{"formula": "La-Zn-Al compound La4Zn2Al", "sg": "R-3m", "xc": "DFT (r2SCAN)", "theoretical density [g/cm3]": 5.848, "mean nearest-neighbor separation [Å]": 3.162, "unit-cell edge length a [Å]": 5.253, "c-axis lattice parameter [Å]": 25.42, "average bond length from La to its 7 closest atoms [Å]": 3.284}
{"formula": "Ta-Nb-V compound Ta2Nb5V5", "sg": "P2/m", "case": "superlattice with 1/1 periodicity", "xc": "DFT (r2SCAN)", "theoretical density [g/cm3]": 9.253, "mean nearest-neighbor separation [Å]": 2.705, "unit-cell edge length a [Å]": 5.595, "b-axis length [Å]": 4.397, "c-axis lattice parameter [Å]": 7.886, "lattice angle β of the conventional cell [degrees]": 90.67}
{"formula": "Rh-Au-Cd-In compound RhAuCd2In2", "sg": "P4mm", "case": "superlattice with 3/3 periodicity", "xc": "DFT (r2SCAN)", "theoretical density [g/cm3]": 9.431, "mean nearest-neighbor separation [Å]": 2.744, "unit-cell edge length a [Å]": 4.507, "c-axis lattice parameter [Å]": 19.61, "average bond length from In to its 10 closest atoms [Å]": 3.042, "average bond length from Cd to its 10 closest atoms [Å]": 3.043}
{"formula": "Ni2Pd2Si (nickel palladium silicide)", "sg": "Cmmm", "case": "superlattice with 3/3 periodicity", "xc": "DFT (r2SCAN)", "theoretical density [g/cm3]": 8.902, "mean nearest-neighbor separation [Å]": 2.326, "unit-cell edge length a [Å]": 3.776, "b-axis length [Å]": 9.744, "c-axis lattice parameter [Å]": 10.90, "average bond length from Pd to its 2 closest atoms [Å]": 2.402}
{"formula": "V-Au compound VAu2", "sg": "Immm", "xc": "DFT-PBEsol", "theoretical density [g/cm3]": 15.52, "mean nearest-neighbor separation [Å]": 2.747, "unit-cell edge length a [Å]": 3.170, "b-axis length [Å]": 3.566, "c-axis lattice parameter [Å]": 8.421, "average bond length from Au to its 12 closest atoms [Å]": 2.845}
{"formula": "Hf-Ta-Nb-Mn compound Hf2TaNbMn4", "sg": "P4/mmm", "case": "superlattice with 1/1 periodicity", "xc": "DFT (r2SCAN)", "theoretical density [g/cm3]": 11.91, "mean nearest-neighbor separation [Å]": 2.659, "unit-cell edge length a [Å]": 3.091, "c-axis lattice parameter [Å]": 12.41, "average bond length from Ta to its 8 closest atoms [Å]": 2.641, "average bond length from Nb to its 8 closest atoms [Å]": 2.640}
{"formula": "AgLaPdPtAl2", "sg": "P2/m", "case": "1 + 1 superlattice", "xc": "DFT (r2SCAN)", "theoretical density [g/cm3]": 8.578, "mean nearest-neighbor separation [Å]": 2.688, "unit-cell edge length a [Å]": 7.057, "b-axis length [Å]": 4.377, "c-axis lattice parameter [Å]": 7.549, "lattice angle β of the conventional cell [degrees]": 90.16}
{"formula": "InGaBiAs (indium gallium bismuth arsenide)", "sg": "Pmm2", "case": "superlattice with 3/3 periodicity", "xc": "DFT (r2SCAN)", "theoretical density [g/cm3]": 6.452, "mean nearest-neighbor separation [Å]": 2.645, "unit-cell edge length a [Å]": 4.373, "b-axis length [Å]": 4.395, "c-axis lattice parameter [Å]": 18.82, "average bond length from In to its 4 closest atoms [Å]": 2.762}
{"formula": "Na2SrS2 (sodium strontium sulfide)", "sg": "P-3m1", "xc": "hybrid DFT (HSE06)", "theoretical density [g/cm3]": 2.663, "mean nearest-neighbor separation [Å]": 2.814, "unit-cell edge length a [Å]": 4.433, "c-axis lattice parameter [Å]": 7.245, "average bond length from S to its 7 closest atoms [Å]": 2.902}
{"formula": "FePtCo2Mn4Pd4", "sg": "P1", "case": "2 + 2 superlattice", "xc": "DFT-PBEsol", "remark": "not the ground state", "theoretical density [g/cm3]": 10.41, "mean nearest-neighbor separation [Å]": 2.520, "unit-cell edge length a [Å]": 4.623, "b-axis length [Å]": 5.318, "c-axis lattice parameter [Å]": 6.589, "average bond length from Mn to its 12 closest atoms [Å]": 2.677}
{"formula": "InAlGa2PAs3", "sg": "Pm", "case": "superlattice with 3/3 periodicity", "xc": "hybrid DFT (HSE06)", "theoretical density [g/cm3]": 4.731, "mean nearest-neighbor separation [Å]": 2.445, "unit-cell edge length a [Å]": 5.741, "b-axis length [Å]": 4.045, "c-axis lattice parameter [Å]": 24.35, "lattice angle β of the conventional cell [degrees]": 90.03}
{"formula": "Ru2ZrSiGe", "sg": "Pmmn", "case": "superlattice with 2/2 periodicity", "xc": "DFT (r2SCAN)", "theoretical density [g/cm3]": 8.142, "mean nearest-neighbor separation [Å]": 2.487, "unit-cell edge length a [Å]": 4.107, "b-axis length [Å]": 9.476, "c-axis lattice parameter [Å]": 8.261, "average bond length from Si to its 5 closest atoms [Å]": 2.353}